Calculated properties

crystal, space group, system, theory, remark, result
SiO2/4H-SiC(11-20) interface, -, "Si vacancy (charge +1; spin moment 1 μB; 2.2 Å into the 4H-SiC from the interface; nearest its centre are C at 0.5 Å, C at 1.6 Å and C at 1.7 Å) in a stack", PBEsol on HSE06 geometries, atoms' shifts narrowly missed their lab check; one small model of the interface; includes a wider rearrangement of the stack; atoms move off their sites, defect-induced initial-state ΔE_B(Si 2p) for one atom at a distance of 3.2 Å from the defect center 1.84 eV
"H atom transfer from adsorbed CH3CH2C to the Si-terminated Mo5Si3(110) surface, leaving CH3CHC*", -, -, rev-vdW-DF2, -, "d(C–H) at the transition state for the bond being cleaved 1.49 Å; transition-state imaginary-mode wavenumber with immobile slab atoms, sign dropped 727 cm-1; q_Bader(ads) at the TS -1.68 e; change in forward activation energy on including zero-point energy -0.12 eV"
reaction of WO(CH3O)Cl3 with CH3OH to form WO(CH3O)2Cl2 and HCl in the gas phase, -, -, ωB97X-D3(BJ), -, d(W–O) of the new bond in the first product 1.85 Å; Mayer bond order between the newly bonded W and O atoms in the first product 1.18; charge on W in the first product from Hirshfeld population analysis 0.77 e; interatomic distance R(H-Cl) of the newly created bond in the second product 1.28 Å; MBO(H–Cl) for the new bond in the second product 0.99
amorphous HfO2 between TiN(111) electrodes with 5.2 more O per nm², -, model's 2 Hf atoms bonded to eight O in the amorphous HfO2 in a stack, PBEsol on r2SCAN geometries, "atoms' shifts narrowly missed their lab check; one small model of the interface; the stack has a lower, rebuilt form; the shift's zero is unsure by a few tenths of an eV; the frozen core made Hf's shifts 21% too large in test molecules", "mean Hf 4f binding energy shift in the initial-state approximation, relative to the average binding energy in amorphous HfO2 at 3–5.5 Å from the metal 0.15 eV; minimum initial-state Hf 4f binding energy minus the mean value in the amorphous HfO2 layer 3–5.5 Å from the metal 0.06 eV; highest hafnium 4f core-level binding-energy shift (initial state) from the average over the amorphous HfO2 region 3 to 5.5 Å from the metal 0.24 eV"
w-aluminium nitride, -, "vacancy-zirconium pair (V_N–Zr_Al), charge -1, spin 1/2, about Cs symmetry, nucleus: Al with 3 N at 1.91 to 1.95 Å, 2.75 Å from the atom with the most spin", hybrid DFT (HSE06), the isotropic part lacks core polarization, principal ²⁷Al hyperfine coupling of smallest magnitude -41.7 MHz; intermediate-magnitude principal component of A(²⁷Al) -46.4 MHz; largest-magnitude principal component of A(²⁷Al) -51.7 MHz
(001)-oriented polar orthorhombic Hf0.5Zr0.5O2 (space group Pca2_1) between short-circuited titanium-terminated TiN(111) electrodes, -, "8 cation planes thick, ordered alloy, rock-salt TiN strained to fit the film, single domain, polarization counted from cubic fluorite, with Si in place of all the outermost cations at its top interface, at the bottom electrode", r2SCAN+rVV10, this method missed its lab check; an interface reacted; includes any change in the interface's bonding, n-type Schottky barrier for P away from the electrode relative to P toward it 0.51 eV; effective screening length λ_eff 0.052 Å
elementary step *Si2H6 → *SiH3SiH2 + *H on the Ni/Si-terminated (010) facet of NiSi in the cell setting with b < a < c, -, -, rev-vdW-DF2, this method missed its lab check; further bonds break past the saddle, transition-state energy referenced to the vapour-phase reactant -1.31 eV
α-cristobalite SiO2(101) with a single-silanol density of 4.9 nm⁻², -, "band of the S-H stretch of SH bonded to Hf (one mode per cell) at the reacting site after the step O-Hf(OMe)3* + H2S → O-Hf(OMe)2(SH)* + MeOH (earlier: Hf(OMe)4 monomer binds at O-H and loses OMe as MeOH), cell area 1.6 nm²", rev-vdW-DF2, the product may have lower forms, mean internuclear distance r of the bonds taking part in the stretch 1.354 Å
interstitial O near the interface of amorphous SiO2 on amorphous InGaZnO4, -, "4.7 Å into the amorphous InGaZnO4 from interface 1, bonded to 1 In + 1 O + 1 Zn at charge +2, bonded to 1 Ga + 1 In + 1 Zn at charge -2", hybrid DFT (HSE06), one site in one model; this method missed its lab check, "17O isotropic hyperfine interaction at the main spin-bearing atom, charge state -1 -45.8 MHz"
tetragonal germanium(IV) oxide, -, "silicon-gallium pair (Si_Ge–Ga_Ge), minimum-energy configuration at every charge state", HSEsol, not checked against measurements, "relaxation volume at charge -1, Fermi level at the top of the valence band -1.6 Å³; relaxation volume in charge state -1 with the Fermi level at the conduction band minimum -9.9 Å³; linear strain dependence of the formation energy under in-plane biaxial tension on (001), defect charge -1, Fermi level pinned at the valence band edge 21 meV/%; ∂E_form/∂ε for [100] uniaxial loading with free lateral relaxation, tensile strain positive, charge -1, Fermi energy at the VBM 5 meV/%"
tetragonal (P42/nmc) Hf0.5Zr0.5O2 with Ba on 6.25% of the cation sites and Nb on 12.5% of the cation sites, -, "stress-free, one quasi-random Hf13Zr13Nb4Ba2O64 cell", hybrid DFT (HSE06), "not checked against measurements; the tetragonal cell is distorted, and is tetragonal only on average", smallest of the three pseudocubic lattice parameters 5.090 Å; intermediate-length cell edge in the pseudocubic setting 5.200 Å; maximum pseudocubic lattice parameter 5.447 Å
tetragonal tantalum monoarsenide, "I41md, No. 109", "substrate-free layer, 2.93 nm thick, parallel to the (001) plane, 20 atomic layers thick, inequivalent surfaces, Ta termination on top, T = 300 K, current ∥ the more conductive in-plane ⟨100⟩ axis", PBEsol on rescaled r2SCAN geometries, not checked against measurements, G_ball/W 9.32 G₀/nm; ballistic conductance per unit area 0.248 ×10¹⁵ S/m²; conductance per unit cross section relative to bulk in the ballistic limit 6.12; σ/σ_bulk in the constant relaxation time approximation with τ = τ_bulk 4.37; percentage of ballistic conductance carried by majority-spin electrons 52 %
"first TS for cleaving the Si-C bond of an organosilicate low-k cluster, Si(OH)F2-CH3, by aqueous NH2O⁻", -, "3 further explicit waters, etchant at 1 mol/L, associative path; at this point: 2 Si-O bonds form and H transfer", ωB97M-V/SMD//B3LYP-D4, -, Wiberg index of the scissile Si–C bond to the leaving group 0.75; central Si atomic charge (IAO) 1.83 e; leaving-carbon IAO charge -0.93 e
cubic ordered Ga0.75Al0.25P, "P-43m, No. 215", "indium at the aluminum position (In_Al), alloy with ordered site occupancies", DFT (r2SCAN), -, "distance between In and its nearest neighbor P in the 0 charge state 2.49 Å; distance of the In atom from the lattice site, charge 0 0.00 Å"
amorphous indium zinc oxide with an atomic In:Zn ratio of 2:1, -, "O atom (bonded to 4 In at 2.15 to 2.37 Å), pristine structure from quench run 4", DFT (r2SCAN), such values missed their lab check; a learned potential made the glass, electric quadrupole coupling constant C_Q of the O-17 nucleus 3.71 MHz; η (EFG) 0.47
the reaction Mo(NH3)P(PF3)4* → Mo(NH3)(PF3)4* + P* on Mo/N-terminated β-Mo2N(001), -, -, optB88-vdW//rev-vdW-DF2, the same calculation in rev-vdW-DF2 missed its lab check, activation energy from the adsorbed reactant 0.81 eV
the reaction Mo((CH3)3CN)2(N(CH3)2)2* → Mo(CH3C(CH2)(CH3)N)((CH3)3CN)(N(CH3)2)2* + H* on Si-terminated tetragonal MoSi2(112) precovered with 4.8 Cl per nm², -, 1.65 nm² cell, optB88-vdW//rev-vdW-DF2, "the same calculation in rev-vdW-DF2 missed its lab check on clean surfaces' barriers; the surface itself rearranges; the layer rearranges into a higher form than its reference, and a lower one may exist; it binds differently on the clean surface", "ΔE_a,app (covered − clean), with gas-phase reference states 1.43 eV"
trigonal niobium subnitride, "P-31m, No. 162", osmium at the niobium position (Os_Nb), RPBE on r2SCAN geometries, not checked against measurements, "Os impurity formation energy, referenced to bulk Os and bulk Nb 2.56 eV"
[WO2F3(OH)]³⁻ dissolved in water, -, "octahedral, S = 1/2", ωB97M-V/SMD//B3LYP-D4 with 12 explicit outer waters, -, net intrinsic atomic orbital charge of the outer-sphere water molecules -0.82 e
single chromium atom on the (100) face of platinum, -, -, transition-state theory on PBEsol with r2SCAN+rVV10's prefactor, "the same calculation in r2SCAN+rVV10 missed its lab check on barriers; the prefactor is assumed, and may be tenfold off", surface exchange rate per path for the adatom at 25 °C 71000 s⁻¹; surface exchange rate per path for the adatom at 100 °C 2.6e+06 s⁻¹; surface exchange rate per path for the adatom at 250 °C 1.5e+08 s⁻¹; surface exchange rate per path for the adatom at 400 °C 1.5e+09 s⁻¹
wurtzite GaN, P63mc, "interstitial Mo, charge +4, atom: Mo with 5 N at 1.75 to 2.26 Å and 5 Ga at 2.44 to 2.63 Å, part of the defect", DFT (r2SCAN), -, net Bader charge on Mo in the ground state 1.59 e
solid Cr(py)(CO)3, -, "P21/c phase, molecular solid, 4 formula units in each primitive cell", rev-vdW-DF2, -, mean bond length ⟨d(Cr–C)⟩ 2.066 Å; mean bond length ⟨d(Cr–N)⟩ 2.200 Å; intermolecular d_min(N···H) 2.35 Å; intermolecular d_min(O···H) 2.49 Å; intermolecular d_min(N···C) 3.25 Å; intermolecular d_min(Cr···C) 4.21 Å
gaseous Co(MeCp)(C4H6)⁻, -, "doublet, rearranged, anion of: (butadiene)(methylcyclopentadienyl)cobalt", ωB97X-D3(BJ), a ground state's spin is unsure, zero point energy (ZPE) 5.332 eV
monoclinic hafnium(IV) oxide, "P21/c, No. 14", "yttrium-lutetium pair (Y_Hf–Lu_Hf), defect charge of 0", DFT (r2SCAN), such values missed their lab check, initial-state O 1s core-level shift ΔE_B with respect to the perfect crystal for the atom at 1.3 Å from the defect centre -0.26 eV; initial-state O 1s core-level shift ΔE_B with respect to the perfect crystal for the atom at 1.9 Å from the defect centre 2.44 eV; initial-state O 1s core-level shift ΔE_B with respect to the perfect crystal for the atom at 2.5 Å from the defect centre -0.32 eV; initial-state O 1s core-level shift ΔE_B with respect to the perfect crystal for the atom at 2.8 Å from the defect centre -0.15 eV; initial-state O 1s core-level shift ΔE_B with respect to the perfect crystal for the atom at 2.9 Å from the defect centre -0.13 eV; initial-state O 1s core-level shift ΔE_B with respect to the perfect crystal for the atom at 3.0 Å from the defect centre -0.12 eV
Si2H6 adsorbed on Ru(0001) precovered with 2.5 acac per nm², -, "1.59 nm² cell, acac: acetylacetonate", rev-vdW-DF2, an adsorbate has partly split; an adsorbed state may be short-lived; it may split as it lands, Bader net charge Q_ads 0.37 e; work function shift upon adsorption -0.32 eV
a-InGaZnO (In:Ga:Zn = 2:1:2), -, "In atom (with a share of the trapped electrons; neighbours O at 2.19, 2.19, 2.25 and 2.29 Å; nearest metal In at 2.85 Å; 1.97 Å from the defect) at an O vacancy holding one H (charge -1; as H on metal; the missing O was bonded to 2 In and 2 Zn; nearest metals In at 2.0 Å, Zn at 2.0 Å, In at 2.1 Å, Zn at 2.3 Å and Ga at 3.4 Å)", DFT (r2SCAN), "not checked against measurements; a learned potential made the glass; it may ionize in a larger cell; metals trap two of the electrons, and in HSE06 such forms are almost never as stable as charge +1; without the cell's charged background, about 0.2 eV higher per unit of positive charge; with the core hole its sign may differ", "initial-state chemical shift of the In 1s binding energy from its mean in the defect-free film 0.21 eV; In 1s binding energy shift in the initial-state approximation, relative to the same atom without the defect 0.28 eV"
"bare CoSi2(111), ending in a Si-Co-Si trilayer", -, "ordered monolayer of the carboxylic acid C13H26O2 (R-COOH → RCOO* + ½ H2, R = dodecyl), molecular coverage 4.1 nm⁻², 2 per periodic cell", rev-vdW-DF2, this kind of calculation missed its lab check; such changes were mostly too negative, work function change upon coating -2.59 eV
Cl diffusion along the Σ17 (530)[001] symmetric tilt grain boundary in bcc Mo, -, -, RPBE, the same calculation in r2SCAN missed its lab check, "energy penalty for substitutional occupancy by Cl relative to its most stable state there 0.00 eV; relative stability of the Cl_Mo–V_Mo pair (energy above the most stable Cl state there) 0.59 eV; relative energy of the Cl interstitial or interstitialcy, referenced to the most stable Cl state there 0.23 eV"
ordered Hf0.5Zr0.5O2, "Pc, No. 7", "carbon at the oxygen position (C_O), 2Hf+2Zr-coordinated O site (mean 2.19 Å), net spin polarization 1 μB in the -1 charge state and 0 μB in the -2 charge state", DFT (r2SCAN), "one charge is never the lowest (negative U); the host also self-traps holes; such barriers missed their lab check, and real ones can be far lower", "ΔE_b for h⁺ capture (Marcus), initial charge state -2 0.42 eV"
entrance complex for the WOF3 + GeH3F abstraction channel of the gas-phase WOF4 + GeH3 reaction, -, calculated as a doublet, ωB97M-V//ωB97X-D3(BJ), not checked against measurements; strong spin-orbit coupling is left out, enthalpy change from the free reactants at 298 K -15.7 kJ mol⁻¹
Zn substituting for Al at the coincidence interface of Al-terminated θ-CuAl2(001) with TiN(001), -, "Γ = 1/0.72 atoms/nm², 1:4 interface supercell, twisted by 0°, TiN lattice strained 0.3% and 0.3%", RPBE, "the same calculation in r2SCAN missed its lab check; an idealized interface, with no sites tried inside the TiN", "Rice-Wang embrittlement energy per solute atom, signed negative for embrittlers and positive for cohesion enhancers, solute ending up on the TiN fracture surface 1.08 eV"
RuAl(110)/Pca2_1-Hf0.5Zr0.5O2(001)/RuAl(110) heterostructure under short-circuit boundary conditions, -, "8 cation planes thick, ordered alloy, CsCl-type RuAl strained to fit the film, abrupt single-domain model, polarization counted from cubic fluorite, with 1/2 O added and 1/2 H added for each outermost cation at its top interface, polarized toward the top interface", spin-polarized r2SCAN+rVV10 on geometries relaxed without spin, not checked against measurements; includes any change in the interface's reconstruction, "energy change from the stoichiometric interface relative to O2 and H2 at 0 K, uncorrected -4.55 eV per OH added"